HSE gives tetragonal BeZnSe2 (beryllium zinc selenide) (space group No. 115) (remark: doubtful: it includes the strain energy of another functional's geometry) an alloy formation enthalpy from the F-43m parent compounds ZnSe and BeSe of 32.29 meV per atom.